DFT results

Crystal & Case & Theory & Remark & Step formation energy per period (chemical potentials midway between the pure elements' limits) [meV] & Step formation energy per length (chemical potentials midway between the pure elements' limits) [meV/Å] & Step formation energy per period (W-rich, at pure W's chemical potential) [meV] & Step formation energy per period (Si-rich, at pure Si's chemical potential) [meV] \\
\hline
tungsten disilicide (WSi$_{2}$) & step along [1-11] on the (110) surface, C11b structure, unreconstructed, one layer high, from the vicinal (2 1 -1) surface with terraces 5.9 Å wide, second lowest-energy edge termination in PBEsol at midway chemical potentials, whose least coordinated atom is Si with 5 neighbours, with 1 more Si atom per period than the crystal and its terraces would have & LDA on rescaled PBEsol geometries & the same calculation in r2SCAN+rVV10 missed its lab check & 541 & 120.1 & 865 & 217 \\